DFT results

formula & symmetry & method & energy of formation [eV per atom] \\
\hline
ordered ZnS$_{0.75}$Se$_{0.125}$Te$_{0.125}$ & R3m & DFT-r2SCAN & -0.9 \\